Computed values

formula & space group & case & theory & result \\
\hline
TiAl$_{7}$ & P2/m & - & DFT (PBEsol) & shear modulus (Hill average) 45.30 GPa; Young's modulus (Hill average) 117.1 GPa; Poisson's ratio (Hill average) 0.293; longitudinal speed of sound in a polycrystal 7.112 km/s; transverse speed of sound in a polycrystal 3.850 km/s; elastic Debye temperature 506.8 K \\
Mg$_{4}$Se$_{3}$O & P-43m & - & r2SCAN0 & theoretical smallest direct gap 3.244 eV \\
Rb2SeBr4 & I4/mmm & +1% biaxial strain in the (110) plane & r2SCAN meta-GGA & lattice constant a 7.701 Å; lattice constant c 9.196 Å; density 3.469 g/cm³; mean distance to the nearest neighbour 2.885 Å; shortest distance from Se to its first shell of neighbours 2.620 Å; longest distance from Se to its first shell of neighbours 2.621 Å \\
FeBi$_{2}$ & I4/mcm & - & DFT-LDA & theoretical band gap 0.00 eV \\